{"formula": "LuTiSi", "sg": "P4/nmm", "case": "neutral Ti vacancy, 24-atom cell", "xc": "r²SCAN", "density of states within about 0.4 eV of the Fermi level [states/eV per atom]": 0.932}
{"formula": "Ta6NbC7", "sg": "Immm", "xc": "r2SCAN+rVV10", "density of states within about 0.4 eV of the Fermi level [states/eV per atom]": 0.307}
{"formula": "WTiSe2Te2", "sg": "P-6m2", "case": "S substituting for Te, 1 in 8", "xc": "optB88-vdW", "density of states within about 0.4 eV of the Fermi level [states/eV per atom]": 0.432}
{"formula": "HfTiCO", "sg": "R3m", "case": "Zr substituting for Ti, 1 in 7", "xc": "GGA-PBEsol", "density of states within about 0.4 eV of the Fermi level [states/eV per atom]": 0.351}
{"formula": "dhcp Al", "sg": "P63/mmc", "case": "neutral Al vacancy (site 1 of 2), 48-atom cell", "xc": "GGA-PBEsol", "remark": "doubtful", "density of states within about 0.4 eV of the Fermi level [states/eV per atom]": 0.424}
{"formula": "TiZrHf2Si8", "sg": "Pm, no. 6", "case": "point defect As_Si (site 6 of 8), substituted fraction x = 1/16", "xc": "LDA", "density of states within about 0.4 eV of the Fermi level [states/eV per atom]": 0.303}
{"formula": "W2NbTaSe8", "sg": "Pmm2, no. 25", "xc": "GFN1-xTB (tight binding)", "density of states within about 0.4 eV of the Fermi level [states/eV per atom]": 0.476}
{"formula": "WMoGeSi3", "sg": "Cm", "case": "Ga substituting for Ge, 16.7% Ga", "xc": "GGA-PBEsol", "density of states within about 0.4 eV of the Fermi level [states/eV per atom]": 0.195}
{"formula": "AgCu5Sn2", "sg": "Pmm2", "case": "Cd substituting for Sn (site 1 of 2), 25% Cd", "xc": "LDA", "density of states within about 0.4 eV of the Fermi level [states/eV per atom]": 0.276}
{"formula": "ordered Hf0.5Zr0.5C", "sg": "R-3m, no. 166", "xc": "WC", "density of states within about 0.4 eV of the Fermi level [states/eV per atom]": 0.155}
{"formula": "Mo3CP2", "sg": "R32, no. 155", "case": "point defect S_C, substituted fraction x = 1/4", "xc": "GGA-PBEsol", "density of states within about 0.4 eV of the Fermi level [states/eV per atom]": 0.441}
{"formula": "Zr2InC", "sg": "P63/mmc", "case": "Mg substituting for In, under -3% of biaxial strain in the (0001) plane (on the ordered crystal's own axes), 12.5% Mg", "xc": "GGA-PBEsol", "density of states within about 0.4 eV of the Fermi level [states/eV per atom]": 0.464}